DFT-r2SCAN gives the (110) surface of chalcopyrite MgSiP2 (I-42d) an ionization energy of 5.64 eV.
DFT-r2SCAN gives CaTe$_{2}$O$_{5}$(100) (P2$_{1}$/c, No. 14) an ionization energy of 6.97 eV.
DFT-r2SCAN gives SrCa$_{3}$Lu$_{8}$O$_{16}$(110) (P-4m2, No. 115) an ionization energy of 4.78 eV.
DFT-r2SCAN predicts that Rb$_{2}$PdSi$_{5}$S$_{12}$(100) (P4/n, No. 85) has an ionization energy of 4.90 eV.
DFT-r2SCAN predicts that the (201) face of Lu$_{2}$Mo$_{3}$O$_{12}$ (lutetium molybdate) (P-42$_{1}$m, No. 113) has an ionization energy of 7.63 eV.
DFT-r2SCAN predicts that the (10-11) surface of CaMn2As2 (P-3m1) has an ionization energy of 3.56 eV.
r²SCAN+D4 gives Ge$_{2}$Si$_{5}$H$_{2}$(100) (Cmcm, No. 63) an ionization energy of 4.58 eV.
DFT-r2SCAN predicts that the (0001) surface of Ba8Ti3Ta4O24 (P-3m1) has an ionization energy of 4.85 eV.
DFT-r2SCAN gives the (11-20) surface of Mg9Ge2S8 (R3m) an ionization energy of 4.45 eV.
r²SCAN+U gives LiCuO$_{2}$(100) (P2$_{1}$/m, No. 11) an ionization energy of 6.57 eV.
r²SCAN+U+rVV10 predicts that high-pressure δ-vanadium pentoxide(111) has an ionization energy of 8.04 eV.
r²SCAN+rVV10 predicts that CsPa$_{3}$O$_{2}$N$_{4}$(001) (C2/m, No. 12) has an ionization energy of 1.02 eV.